Computed values

formula  symmetry  functional  shear modulus [GPa]  Young's modulus [GPa]  Poisson ratio  density [g/cm³]  hydrostatic bulk modulus [GPa]  universal anisotropy index
La2RhCuGe2 (lanthanum rhodium copper germanide)  P-6m2  DFT (r2SCAN)  26.7  73.0  0.37  7.29  88.8  0.34
Li2HfS3 (lithium hafnium sulfide)  C2/m  DFT (r2SCAN)  35.4  86.5  0.22  4.49  51.1  0.34
MnTi(SO4)3  R3c  r2SCAN+U  30.8  78.4  0.27  2.76  44.8  3.5
C6H10N8O8Zn3  P21/c  r2SCAN+rVV10  13.1  34.1  0.30  2.45  22.3  7.6